Q: What does RPBE on r²SCAN geometries give for a recoil event initiated on the aluminum sublattice of aluminum arsenide (AlAs) (F-43m, No. 216) (one 10.9 eV recoil event along [0.27 -0.77 1] in a 144-atom cell at 0 K, 4-fold coordinated by As, launched 48° from the vector to a bonded neighbour, initial line of flight passing 1.0 Å from the Al atom 3.9 Å ahead) (remark: not checked against measurements)?
A: The maximum potential energy along the trajectory relative to the perfect crystal is 8.23 eV.